{"formula": "YZrB4", "sg": "Immm", "xc": "r²SCAN", "CIELAB lightness L*": 71, "a* (CIELAB colour)": -3, "CIELAB b*": -1, "C*_ab": 4}
{"formula": "IrNb3S6", "sg": "P6_322", "xc": "r²SCAN", "CIELAB lightness L*": 70, "a* (CIELAB colour)": -1, "CIELAB b*": 3, "C*_ab": 3}
{"formula": "Ti8PtAu3", "sg": "P4/mmm", "xc": "r²SCAN", "CIELAB lightness L*": 81, "a* (CIELAB colour)": -3, "CIELAB b*": 2, "C*_ab": 4}
{"formula": "Cu6GaSi", "sg": "Pmm2", "xc": "r²SCAN", "CIELAB lightness L*": 75, "a* (CIELAB colour)": 26, "CIELAB b*": 3, "C*_ab": 26}